amorphous Ga-Zn oxide (Ga:Zn = 5:1), interstitial H (charge -1; with two electrons trapped on metals) | r2SCAN (remark: not checked against measurements; a learned potential made the glass; with the core hole its sign may differ; some sites may ionize in a larger cell; some sites aren't minima in HSE06; most sites include a lasting rearrangement of the glass) | O 1s initial-state core-level shift, 1σ across 36 sites, per-site mean over non-hydroxyl O within 4 Å of the defect, relative to the same atoms without the defect: 0.10 eV
amorphous In-Zn-O with In:Zn = 1:5, interstitial H (charge -1; with two electrons trapped on metals) | r2SCAN (remark: not checked against measurements; a learned potential made the glass; with the core hole its sign may differ; most sites may ionize in a larger cell; some sites include a lasting rearrangement of the glass; most sites are probably less stable than at charge +1) | O 1s initial-state core-level shift, 1σ across 24 sites, per-site mean over non-hydroxyl O within 4 Å of the defect, relative to the same atoms without the defect: 0.08 eV
a-InGaZnO (In:Ga:Zn = 2:2:1), interstitial H (charge +1) | r2SCAN (remark: not checked against measurements; a learned potential made the glass; with the core hole its sign may differ; some sites include a lasting rearrangement of the glass) | O 1s initial-state core-level shift, 1σ across 33 sites, per-site mean over non-hydroxyl O within 4 Å of the defect, relative to the same atoms without the defect: 0.07 eV